Calculated properties

formula & symmetry & functional & formation enthalpy [eV atom⁻¹] \\
\hline
Sr5Bi3 & P63/mcm & DFT (r2SCAN) & -1.09 \\